First-principles data

Calculations on a free-standing [001] nanowire (d = 0.59 nm) of ditungsten nitride in #141 (wire stoichiometry W12N6, 18 atoms in the 1D unit cell) with DFT-r2SCAN (remark: not checked against measurements; magnetic here, unlike the bulk, perhaps spuriously) yield an energy per atom relative to the bulk crystal at 0 K of 1.394 eV atom⁻¹ and a (E − E_bulk)/A at 0 K (A the nominal surface area) of 2.74 J m⁻². With RPBE on rescaled r2SCAN geometries, we obtain for a free-standing (11-20) nanofilm (thickness 1.07 nm) of IrAl3 in #194 (thickness of 5 atomic planes) (remark: not checked against measurements) an energy per atom relative to the bulk crystal at 0 K of 0.203 eV atom⁻¹ and a (E − E_bulk)/A at 0 K (A the nominal surface area) of 1.11 J m⁻². Calculations on a free-standing 1 nm diameter [100] nanowire of Ni in Fm-3m (26 atoms per repeat) with DFT-PBEsol (remark: not checked against measurements) yield an energy per atom relative to the bulk crystal at 0 K of 0.745 eV atom⁻¹ and a (E − E_bulk)/A at 0 K (A the nominal surface area) of 2.87 J m⁻². With DFT-r2SCAN, we obtain for a free-standing [2-1-10] nanowire (d = 1.86 nm) of tungsten carbide in #187 (wire stoichiometry W38C38, 76 atoms in the 1D unit cell) (remark: not checked against measurements; magnetic here, unlike the bulk, perhaps spuriously) an energy per atom relative to the bulk crystal at 0 K of 0.612 eV atom⁻¹ and a (E − E_bulk)/A at 0 K (A the nominal surface area) of 4.37 J m⁻². Calculations on a free-standing (0001) nanofilm (thickness 1.78 nm) of rhenium in #194 (thickness of 8 atomic planes) with DFT-r2SCAN (remark: not checked against measurements) yield an energy per atom relative to the bulk crystal at 0 K of 0.280 eV atom⁻¹ and a (E − E_bulk)/A at 0 K (A the nominal surface area) of 2.72 J m⁻². With r2SCAN on rescaled PBEsol geometries, we obtain for a free-standing (0001) nanofilm (thickness 3.96 nm) of cobalt in #194 (thickness of 20 atomic planes) (remark: not checked against measurements) an energy per atom relative to the bulk crystal at 0 K of 0.072 eV atom⁻¹ and a (E − E_bulk)/A at 0 K (A the nominal surface area) of 2.18 J m⁻². Calculations on a free-standing [100] nanowire (d = 1.32 nm) of zirconium disilicide in #63 (wire stoichiometry Zr10Si20, 30 atoms in the 1D unit cell) with RPBE on rescaled r2SCAN geometries (remark: not checked against measurements; partly reconstructed from the ideal cut) yield an energy per atom relative to the bulk crystal at 0 K of 0.481 eV atom⁻¹ and a (E − E_bulk)/A at 0 K (A the nominal surface area) of 1.49 J m⁻². Calculations on a free-standing (112) nanofilm (thickness 1.83 nm) of diplatinum silicide in #139 (thickness of 9 atomic planes) with DFT-r2SCAN (remark: not checked against measurements) yield an energy per atom relative to the bulk crystal at 0 K of 0.161 eV atom⁻¹ and a (E − E_bulk)/A at 0 K (A the nominal surface area) of 1.53 J m⁻². With DFT-r2SCAN, we obtain for a free-standing [0001] nanowire (d = 0.82 nm) of vanadium disilicide in #180 (wire stoichiometry V9Si18, 27 atoms in the 1D unit cell) (remark: not checked against measurements; magnetic here, unlike the bulk, perhaps spuriously) an energy per atom relative to the bulk crystal at 0 K of 0.844 eV atom⁻¹ and a (E − E_bulk)/A at 0 K (A the nominal surface area) of 2.23 J m⁻². With DFT-r2SCAN, we obtain for a free-standing 1.78 nm thick (111) film of OsSi in Pm-3m (21 atomic layers, both faces Si-terminated) (remark: not checked against measurements) a per-atom excess energy E_exc vs. bulk (0 K, extra atoms vs. diamond Si) of 0.131 eV atom⁻¹ and a surface energy per nominal area at 0 K (excess atoms referenced to diamond-cubic Si) of 1.47 J m⁻². Calculations on a free-standing (001) nanofilm (thickness 2.14 nm) of Al3Ru2 in #139 (15-atomic-layer slab, Al-terminated on both sides, unrelaxed spacing of 1.26 Å to the subsurface Ru layer) with RPBE on rescaled r2SCAN geometries (remark: not checked against measurements) yield an energy per atom relative to the bulk crystal at 0 K of 0.095 eV atom⁻¹ and a (E − E_bulk)/A at 0 K (A the nominal surface area) of 1.18 J m⁻². Calculations on a free-standing (10-10) nanofilm (thickness 1.2 nm) of tantalum disilicide in #180 (17-layer slab, Si-terminated on both sides, outermost Si–Si interlayer spacing 0.66 Å before relaxation) with RPBE on rescaled r2SCAN geometries (remark: not checked against measurements) yield a per-atom excess energy E_exc vs. bulk (0 K, extra atoms vs. diamond Si) of 0.276 eV atom⁻¹ and a surface energy per nominal area at 0 K (excess atoms referenced to diamond-cubic Si) of 1.80 J m⁻². With PBEsol on rescaled r2SCAN geometries, we obtain for a free-standing (10-10) nanofilm (thickness 1.62 nm) of niobium disilicide in #180 (23-layer slab, Si-terminated on both sides, outermost Si–Si interlayer spacing 0.66 Å before relaxation) (remark: not checked against measurements) a per-atom excess energy E_exc vs. bulk (0 K, extra atoms vs. diamond Si) of 0.228 eV atom⁻¹ and a surface energy per nominal area at 0 K (excess atoms referenced to diamond-cubic Si) of 2.04 J m⁻². Calculations on a free-standing [2-1-10] nanowire (d = 0.58 nm) of Al3Pt2 in #164 (wire stoichiometry Al4Pt3, 7 atoms in the 1D unit cell) with PBEsol on rescaled r2SCAN geometries (remark: not checked against measurements) yield an energy ΔE above the bulk crystal at T = 0 K with Pt metal as the reservoir for atoms in excess of stoichiometry of 1.277 eV atom⁻¹ and a 0 K surface excess energy per nominal area with a metallic Pt reservoir for off-stoichiometric atoms of 1.87 J m⁻². With PBEsol on rescaled r2SCAN geometries, we obtain for a free-standing [10-10] nanowire (d = 0.74 nm) of Al3Cu2 in #164 (wire stoichiometry Al13Cu8, 21 atoms in the 1D unit cell) (remark: not checked against measurements; partly reconstructed from the ideal cut) an energy ΔE above the bulk crystal at T = 0 K with Al metal as the reservoir for atoms in excess of stoichiometry of 0.675 eV atom⁻¹ and a 0 K surface excess energy per nominal area with a metallic Al reservoir for off-stoichiometric atoms of 1.38 J m⁻². Calculations on a free-standing [100] nanowire (d = 1.49 nm) of HfAl3 in #139 (D0₂₂ structure, 40 atoms per repeat, Al30Hf10) with RPBE on rescaled r2SCAN geometries (remark: not checked against measurements; partly reconstructed from the ideal cut) yield an energy per atom relative to the bulk crystal at 0 K of 0.521 eV atom⁻¹ and a (E − E_bulk)/A at 0 K (A the nominal surface area) of 1.78 J m⁻².